Simulation summary

Compound & Space group & System & Method & Remark & Result \\
\hline
W2N3 & P63/mmc & - & HSE06+D3(BJ) & - & density of states within about 0.4 eV of the Fermi energy 0.263 states/eV per atom \\
BiGaHf2Ni2 & I-42d, no. 122 & - & PBEsol & - & Debye characteristic temperature from elastic data 324.0 K \\
AlO3Y & Imma, no. 74 & - & PBEsol & - & hole effective mass m_h* harmonically averaged over directions 0.984 m0 \\
AuI3Na & C2/m, no. 12 & - & PET-MAD-S 1.6+D3(BJ) (machine-learned potential) & - & B_0 16 GPa \\
AgIIn2Te3 & P1, no. 1 & neutral tellurium-on-iodine antisite defect, 28-site supercell, all Δμ = 0 relative to the elemental phases & MACE-MPA-0 (machine-learned potential) & - & formation energy E_f 1.03 eV \\
MnAu8Cu2 & C2/m & - & r2SCAN & - & magnetization M 0.40 Bohr magnetons per atom \\
β-MgMoO4 & C2/m & P substituting for Mg (site 2 of 2), 1 in 4 & MVS & - & total spin magnetic moment of the cell 1 Bohr magnetons; largest single-site spin moment (m_max) 0.373 Bohr magnetons \\
AsBa2HgSb & P21/m, no. 11 & (010) surface, d_slab = 4.7 Å & HSE06 & - & E_vac − E_CBM 2.29 eV \\
Al3GaIn2Sb6 & Pm, no. 6 & neutral antimony-site vacancy (site 5 of 6), 24-site supercell, all Δμ = 0 relative to the elemental phases & AM05 & doubtful: it includes the strain energy of another functional's geometry & formation energy E_f 2.61 eV \\
Hf3S8Sn & P2/m, no. 10 & atomically thin sheet, 1-layer & r²SCAN+rVV10 & - & valence band maximum below the vacuum level 6.86 eV \\
As2BaLi2 & I4/mmm, no. 139 & (100) surface, d_slab = 6.7 Å & HSE06 & - & γ_surf 0.89 J m-2 \\
Ba2LiN4Re & P21/m, no. 11 & lutetium on the barium site (4-fold site), substituted fraction x = 1/8 & HSE06 & - & calculated largest spacing between adjacent energy levels near the Fermi level 2.656 eV; calculated HOMO-LUMO energy gap ΔE_HL 0.000 eV \\
BrNaO2S & P21/m, no. 11 & (010) surface, d_slab = 11.0 Å & r2SCAN & - & E_vac − E_CBM 4.27 eV \\
NiRh5S8 & I-4m2, no. 119 & neutral rhodium-site vacancy (4-fold site), 28-atom host supercell & MS-PBEl & - & density of states within about 0.4 eV of the Fermi energy 0.635 states/eV per atom \\
Pd3Se & Cmcm & N substituting for Se, 1 in 8 & PBEsol & - & density of states within about 0.4 eV of the Fermi energy 0.648 states/eV per atom \\
Pt2Pd3Cu & P4/mmm & - & HISS & - & volume 14.4 Å3/atom \\